First-principles data

gaseous GaF3(SMe2), name: (dimethyl sulfide)trifluorogallium; binary-encounter-Bethe (BEB) theory on Hartree-Fock orbitals with an ωB97M-V threshold (remark: not checked against measurements); σ$_{ion}$ (total, electron impact, 12 eV) 0.0968 Å²; σ$_{ion}$ (total, electron impact, 15 eV) 0.486 Å²; σ$_{ion}$ (total, electron impact, 20 eV) 2.52 Å²; σ$_{ion}$ (total, electron impact, 30 eV) 6.75 Å²; σ$_{ion}$ (total, electron impact, 50 eV) 11.1 Å²; σ$_{ion}$ (total, electron impact, 70 eV) 12.7 Å²
gas-phase reaction Ta(CH3O)5 → TaH(CH3O)4 + HCHO; CCSD(T)//PBE0-D3(BJ) (remark: not checked against measurements); reaction enthalpy Δ$_{r}$H at T = 298 K 217.4 kJ/mol
titanium(III) nitride (TiN) in Fm$\bar{3}$m, No. 225, V_Ti–O complex, O adjacent to 3 Ti and 4 N, including the cost of creating the Ti vacancy, relative to gas-phase O$_{2}$ and pure titanium; r²SCAN+rVV10 on rescaled r²SCAN geometries (remark: not checked against measurements); solution energy without ZPE correction 4.33 eV; ZPE-corrected solution energy (ZPE from r2SCAN) 4.39 eV
thermal ALD of Mo on Mo(110) from MoO2(acac)2, then CH3CH2I, then H2, doses: 10 Pa for 2 s then 100 Pa for 10 s then 100 Pa for 10 s, with 5 s purges, acac: acetylacetonate; a mean-field microkinetic model on r²SCAN+rVV10//rev-vdW-DF2 (worse than guessing on published processes) (remark: this model missed its lab check; the model has no sink for the precursor's carbon, so any that stays limits growth; no growth of Mo, with solid MoC favoured; that may be false, as this functional puts deposition too far uphill); net growth per cycle of molybdenum at a deposition temperature of 200 °C 0.00 atoms/nm²; net growth per cycle of molybdenum at a deposition temperature of 300 °C 0.00 atoms/nm²
one Pd atom on a free-standing octahedral (1T) HfSe$_{2}$ monolayer missing one Se atom from its upper face; RPBE on r²SCAN+rVV10 geometries (remark: the same calculation in r2SCAN+rVV10 missed its lab check); −ΔE$_{ads}$ at the most stable site, relative to the free atom 3.89 eV; transition-state energy for penetration relative to the free atom -2.03 eV; energy of the most strongly bound site measured from the adatom state on the pristine sheet -1.42 eV; energy relative to an adatom on the pristine sheet at the transition state for passing through 0.44 eV
amorphous 1:1:2 indium-gallium-zinc oxide, Ga atom (neighbours O at 1.84, 1.85, 1.85 and 1.89 Å; nearest metal Ga at 3.14 Å; 2.69 Å from the defect) at interstitial H (charge 0; as H on metal; nearest metals Zn at 1.7 Å, Zn at 2.3 Å, In at 2.7 Å, Ga at 2.7 Å and Zn at 3.0 Å); HSE06 on r²SCAN geometries (remark: a learned potential made the glass; this method's Ga and In couplings were 30 to 70% too small in two measured radicals; the isotropic part lacks core polarization; this form is never the stable one in HSE06); isotropic component of the ⁶⁹Ga hyperfine coupling tensor -25.0 MHz; smallest-magnitude principal component of the ⁶⁹Ga HFC tensor -24.5 MHz; principal value of A(⁶⁹Ga) with the second-largest magnitude -25.1 MHz; largest-magnitude principal value of the ⁶⁹Ga hyperfine tensor -25.3 MHz
borosilicate glass with a 4:15 molar ratio of boron to silicon (model composition Si$_{30}$B$_{8}$O$_{72}$), reaction B-O + HF → B-F + H-O of one molecule with one B-O bond, B–O scission at a site chosen as representative, 1.36 Å bond, target B bound to 3 O, leaving-group O shared by 1 B and 1 Si with a bridging angle of 143°; PBE0-D3(BJ) on r²SCAN+rVV10 geometries (remark: the same calculation in r2SCAN+rVV10 missed its lab check on reaction energies; the glass is a bond-switching model); energy of reaction from the separated gas molecule and glass, negative when energetically favored -0.15 eV
gaseous MoO2Me, name: methyldioxomolybdenum; ωB97X-D3(BJ); q$_{Hirshfeld}$(Mo) 0.85 e; Hirshfeld charge on each O atom -0.36 e; net Hirshfeld charge on the Me ligand -0.13 e; Hirshfeld spin population on the Mo atom 0.92; per-atom O Hirshfeld spin population 0.03; methyl Hirshfeld spin population 0.01
cyclo-CCH(O)CH$_{2}$CH$_{2}$CCHCHCH adsorbed on Rh(211); r²SCAN+rVV10//rev-vdW-DF2 (remark: the same calculation in rev-vdW-DF2 missed its lab check; the slab's lower magnetic state isn't used); formation energy referenced to gas-phase H$_{2}$O, CH$_{4}$ and H$_{2}$ 7.53 eV
bare Cu(111), reaction Ru(dmbd)(CO)3 → Ru(dmbd)(CO)2* + CO* (Ru(dmbd)(CO)3 = tricarbonyl(2,3-dimethylbutadiene)ruthenium) at a full inhibitor layer of ethanol (bound by EtOH → C2H5O* + ½ H2; 4.7 per nm²), 1.48 nm² cell; r²SCAN+rVV10 (remark: not checked against measurements; the inhibitors move aside, over an unknown barrier); reaction energy from the separated reactants to the adsorbed products 0.49 eV
nickel disilicide (NiSi$_{2}$) in Fm$\bar{3}$m, No. 225, boron atoms randomly occupying silicon lattice sites, defect-to-lattice-site ratio 2.9:100, corresponding to 4% of the silicon positions; r²SCAN on PBEsol geometries; approximate Ni share of the projected DOS at the Fermi level 65 %; approximate Si share of the projected DOS at the Fermi level 33 %; approximate B share of the projected DOS at the Fermi level 2 %
amorphous InGaZnO$_{4}$ cooled from the melt at 3 K/ps, Zn atom (bonded to 4 O at 1.94 to 2.01 Å), quenched sample no. 4, free of defects; DFT (r2SCAN) (remark: such values missed their lab check; a learned potential made the glass); C_Q(⁶⁷Zn) 17.6 MHz; asymmetry η$_{Q}$ of the quadrupole coupling tensor 0.74
gaseous MgCp(NCO), name: (cyclopentadienyl)(isocyanato)magnesium; ωB97X-D3(BJ); vibrational zero-point energy 2.672 eV
CH$_{3}$CH$_{2}$CH$_{3}$ on the Al/Co-terminated (110) surface of CoAl; detailed balance with unit sticking on r²SCAN+rVV10//rev-vdW-DF2 (remark: the same calculation in rev-vdW-DF2 missed its lab check on binding energies; the slab's lower magnetic state isn't used); log10 of the desorption rate constant in s⁻¹ at 200 °C 11.1; log10 of the desorption rate constant in s⁻¹ at 300 °C 11.7; log10 of the desorption rate constant in s⁻¹ at 400 °C 12.2
Ag atom occupying an Nb site in amorphous NbN, site average; DFT (r2SCAN) (remark: not checked against measurements; a learned potential made the glass; only 1 site gave a value; sites were chosen for an easy hop of the host's atom); E$_{m}$ into a neighbouring V_Nb 0.99 eV; activation energy of the vacancy hop relative to that of Nb itself (difference in barriers minus vacancy binding) -0.09 eV
gaseous AsO2I, name: iododioxoarsenic; ωB97M-V without VV10//ωB97X-D3(BJ) (remark: not checked against measurements); orientationally averaged static electronic polarizability 10.4 Å³
Ga$_{2}$O$_{3}$ in the amorphous state, O atom (bonded to 3 Ga; 3.50 Å from the defect) at an O vacancy holding two H (charge 0; as two H on metals; the missing O was bonded to 4 Ga; nearest metals Ga at 1.8 Å, Ga at 2.1 Å, Ga at 2.2 Å, Ga at 2.3 Å and Ga at 3.2 Å); HSE06 on r²SCAN geometries (remark: such values missed their lab check; a learned potential made the glass); NQCC C_Q for ¹⁷O 3.80 MHz
dissociative electron ionisation of an isolated C$_{2}$H$_{5}$I molecule into CH$_{2}$I⁺, neutral CH$_{3}$ and 2 outgoing electrons, parent molecule: iodoethane; r²SCAN-D4//ωB97X-D3(BJ); thermochemical threshold at 0 K 11.97 eV
aminated monoclinic HfO$_{2}$(001) surface carrying 3.8 μ-NH$_{2}$ and 3.8 μ-OH groups per nm², etch step HF(g) → F (on 1 Hf) + H (on 1 O) (HF splitting its H-F bond, starting over Hf and O), periodic surface cell, 1.06 nm² in area; r²SCAN+rVV10 (remark: not checked against measurements; the surface is metastable, as it has a lower form); energy change from the separated reactants to the product -1.34 eV; energy of the lowest-lying product found for the same dissociation relative to the separated reactants (connectivity may differ from that written) -1.52 eV
Cu2O in Pn-3m, interstitial H; hybrid DFT (HSE06); highest stable defect charge state 1 e; lower limit of the stable charge states -1 e
SiH$_{4}$(ads) on bare β-phase Si$_{3}$N$_{4}$(10$\bar{1}$0), coverage 0.76 × 10¹⁴ cm⁻², molecular state; r²SCAN+rVV10 (remark: at best metastable, as a reacted form is lower in r2SCAN+rVV10); Bader net charge on the adsorbed molecule or its fragments 0.04 e; vacuum-level change caused by the adsorbate -0.82 eV
the gas-phase ligand exchange MoO2Br2 + SiH2Cl2 → MoO2BrCl + SiH2BrCl; r²SCAN-D4//ωB97X-D3(BJ) (remark: not checked against measurements); activation enthalpy ΔH‡ at 298 K for the singlet pathway from isolated reactants 103.9 kJ/mol
bixbyite diindium trioxide, O-site S (SO), charge +1, spin 1/2, about C1 symmetry, nucleus: In with 5 O at 2.09 to 2.22 Å and 1 S at 2.81 Å, 2.81 Å from the atom with the most spin; hybrid DFT (HSE06) (remark: this charge is never the stable one); quadrupolar coupling constant C$_{Q}$ of ¹¹⁵In -129 MHz; asymmetry of the EFG tensor 0.89; N↑ − N↓ in the atom's Voronoi cell 0.018 electrons; s-projected spin magnetization within the atom's PAW sphere -0.002 electrons; site-projected net spin of p character (PAW sphere) 0.002 electrons; d-orbital spin population in the atom's PAW sphere 0.006 electrons
OH-terminated amorphous SiO$_{2}$ (4.1 OH nm⁻²), reaction [CH3O3S]* + MoCl5 → Cl* + [CH3O3S]MoCl4 at a full inhibitor layer of methanesulfonic acid (bound by MeSO3H + OH* → CH3SO3* + H2O; 3.4 per nm²), less one molecule per cell,, in-plane cell area 1.45 nm², pressure of the gas 10 Pa; transition-state theory on rev-vdW-DF2//r²SCAN+rVV10 (remark: not checked against measurements; a higher saddle may lie on the way; from a constrained structure, not a true saddle; one patch of a glass that a learned potential made; the slab has a lower form; with estimated vibrations); lg(r$_{net}$ / s⁻¹) per site, competing pathways excluded, T = 250 °C -6.0; lg(r$_{net}$ / s⁻¹) per site, competing pathways excluded, T = 400 °C -4.9; lg(r$_{net}$ / s⁻¹) per site, competing pathways excluded, T = 550 °C -4.2
OH on a chlorinated rutile TiO$_{2}$(110) slab with 2.6 terminal and 2.6 bridging Cl per square nanometre, coverage 0.87 × 10¹⁴ cm⁻², molecular state; r²SCAN+rVV10 (remark: a bond of the surface opens); distortion energy of the surface on adsorption 3.72 eV; adsorbate deformation energy 0.00 eV; interaction energy between the distorted adsorbate and distorted surface -6.11 eV; nonlocal vdW term of the adsorption energy -0.17 eV; change in zero-point vibrational energy on adsorption 0.15 eV; ω$_{max}$ of the adsorbate (harmonic) 3552 cm^-1
wz-GaN with a cation-site In concentration of 8.33%, (0001) film, ε$_{xx}$ = ε$_{yy}$ = +3%, single SQS cell (Ga$_{44}$In$_{4}$N$_{48}$), single ferroelectric domain; DFT-LDA (remark: not checked against measurements); elastic stiffness C$_{11}$ 299 GPa; elastic stiffness C$_{12}$ 91 GPa; elastic stiffness C$_{13}$ 88 GPa; elastic stiffness C$_{33}$ 327 GPa; elastic stiffness C$_{44}$ 94 GPa
cleavage of the Ge–Si bond by aqueous H$_{2}$F$_{3}$⁻ in the GeH$_{2}$(SiH$_{3}$)-SiH$_{3}$ cluster model of SiGe, 3 more waters included explicitly, 1 mol dm⁻³ etchant, proceeds directly with no adduct; r²SCAN-D4/SMD//B3LYP-D4 (remark: this method missed its lab check; ωB97M-V's barriers for Ge and SiGe are far above those from measured etch rates); ΔG‡ at 25 °C (maximum rise in G from the reactants or any prior minimum) 160.7 kJ/mol; log10 of the per-bond transition state theory rate in s⁻¹ at 25 °C in 1 M etchant -15.4
indium gallium oxide (amorphous, 3 In per 1 Ga), In atom (bonded to 6 O; 3.68 Å from the defect) at an O vacancy (charge 0; the missing O was bonded to 2 In and 1 Ga; nearest metals Ga at 1.6 Å, In at 2.0 Å, In at 2.6 Å, In at 2.9 Å and In at 3.7 Å); DFT (r2SCAN) (remark: such values missed their lab check, which had only other elements; a learned potential made the glass); ¹¹⁵In NMR quadrupolar coupling parameter C_Q 220 MHz; asymmetry η$_{Q}$ of the quadrupole coupling tensor 0.68
gaseous S2F2, name: disulfur difluoride; ωB97M-V//ωB97X-D3(BJ); IE_v 10.90 eV; IP_ad 10.24 eV; adiabatic electron affinity 1.20 eV
amorphous 4:2:3 indium-gallium-zinc oxide, O atom (bonded to 2 In and 1 Zn at 1.90 to 2.08 Å), quenched sample no. 6, free of defects; DFT (r2SCAN) (remark: such values missed their lab check; a learned potential made the glass); NQCC C_Q for ¹⁷O 5.96 MHz; asymmetry η$_{Q}$ of the quadrupole coupling tensor 0.23
gaseous 2,2,6,6-tetramethyl-3,5-heptanedione (enol) (Hthd), C atom (bonded to 3 H and C; C-C 1.53 Å), molecule in vacuo; r²SCAN ΔSCF on r²SCAN+rVV10 geometries; C 1s BE (vs. E$_{vac}$, one-point calibration to experiment) 290.15 eV; XPS chemical shift of C 1s vs. C bonded to 4 H in CH$_{4}$(g) -0.69 eV; initial-state contribution to the carbon 1s chemical shift from carbon with 4 bonded hydrogen neighbours in CH$_{4}$ vapour 0.13 eV; final-state relaxation contribution to the C 1s chemical shift from carbon bonded to 4 hydrogen atoms in the free CH$_{4}$ molecule -0.82 eV
reaction TiCpCl3* → TiCl3* + (Cp)* on Si-terminated C54-TiSi2(111) precovered with 8.8 Cl per nm², slab area 1.36 × 10⁻¹⁴ cm² per cell; harmonic transition-state theory on RPBE//rev-vdW-DF2 (remark: the surface itself rearranges; the layer rearranges into a lower form than its reference; counts from the reactant's rearranged layer; the top may be too high, as its layer is in a higher form than the reactant's; the search may have missed a lower arrangement of the layer; may include a further rebuilding of the surface; a lower path may have been missed; only an estimate, as no saddle converged; may be too fast, as any rise to the separated fragments isn't counted; the reactant is unbound in this method, so this means little); base-10 logarithm of the forward reaction rate constant in s⁻¹ at 200 °C -34.2; base-10 logarithm of the forward reaction rate constant in s⁻¹ at 300 °C -25.8; base-10 logarithm of the forward reaction rate constant in s⁻¹ at 400 °C -19.9